Calculated properties

Crystal  System  Method  m_h* (harmonic average over directions) [m₀]  observed
rock salt PbS  +1.6% axial strain in the [001] direction  DFT-PBE  0.116  unstrained PbS (Fm-3m): hole mass = 0.1 m_e